Compound, System, Theory, Electron affinity [eV]
RbScS₂, "slab model of the (112̄0) surface, thickness ≈ 10 Å, Cs substituted for the outermost Rb", HSE, 1.82